Compound	Space group	Case	Functional	Result
VPd<sub>2</sub>Pt<sub>2</sub>	P4/m	superlattice with 1/1 periodicity	MS2	density of states within about 0.4 eV of the Fermi energy 1.079 states/eV per atom
β-CoGa	-	-	DFT (r2SCAN)	density of states within about 0.4 eV of the Fermi energy 0.576 states/eV per atom
A15 trichromium silicide	-	-	DFT (r2SCAN)	density of states within about 0.4 eV of the Fermi energy 0.647 states/eV per atom
V<sub>3</sub>Mo<sub>3</sub>RhGa	R3	superlattice with 1/1 periodicity	TM	density of states within about 0.4 eV of the Fermi energy 1.101 states/eV per atom
L12 titanium trialuminide	Pm-3m	-	rev-vdW-DF2	density of states within about 0.4 eV of the Fermi energy 0.568 states/eV per atom
Na<sub>2</sub>NiCuAs<sub>2</sub>	P-6m2	-	OFR2	density of states within about 0.4 eV of the Fermi energy 0.601 states/eV per atom
Fe<sub>2</sub>Pt<sub>2</sub>NiAuCu<sub>2</sub>	P-4m2	superlattice with 1/1 periodicity	DFT-PBEsol	density of states within about 0.4 eV of the Fermi energy 0.650 states/eV per atom; spin polarisation near the Fermi level -56.75 %; maximum site-projected spin moment 3.025 Bohr magnetons
CaNiSnGe<sub>2</sub>	I4mm	-	TM	density of states within about 0.4 eV of the Fermi energy 0.353 states/eV per atom